Computed values

r²SCAN run on B20 PtAl [P213], (001) surface, 9.7 Å film finished: average DOS within approximately ±0.2 eV of the Fermi level = 0.275 states/eV per atom
PBE run on ZrTiSi2 [Pmn21], (010) surface, 20.3 Å film finished: average DOS within approximately ±0.2 eV of the Fermi level = 0.498 states/eV per atom
PBE run on WVO4 (010) surface [Cmmm], d_slab = 6.9 Å finished: average DOS within approximately ±0.2 eV of the Fermi level = 0.520 states/eV per atom, spin polarisation in the vicinity of the Fermi level = 32.07 %, largest atomic spin magnetic moment = 1.312 μ_B
LDA run on Fe2Ni (10-10) surface [P-3m1], d_slab = 16.8 Å (remark: doubtful) finished: average DOS within approximately ±0.2 eV of the Fermi level = 1.361 states/eV per atom, spin polarisation in the vicinity of the Fermi level = -25.20 %, largest atomic spin magnetic moment = 2.592 μ_B
optB88-vdW run on NbMo (110) surface [I4_1/amd], d_slab = 6.7 Å (remark: doubtful: the k-mesh, or the interpolation on it, may be too coarse) finished: average DOS within approximately ±0.2 eV of the Fermi level = 1.167 states/eV per atom
PBE run on RuPt4, (001) film, about 14 Å thick ({110} on the underlying cubic axes), with Ni for the outermost Pt finished: average DOS within approximately ±0.2 eV of the Fermi level = 1.329 states/eV per atom
LDA run on L12 Ni3Fe (111) surface [Pm-3m], d_slab = 6.0 Å finished: average DOS within approximately ±0.2 eV of the Fermi level = 1.027 states/eV per atom, largest atomic spin magnetic moment = 2.848 μ_B
vdW-DF-C09 run on TaN [P63/mmc], (10-10) surface, 7.5 Å film finished: average DOS within approximately ±0.2 eV of the Fermi level = 0.466 states/eV per atom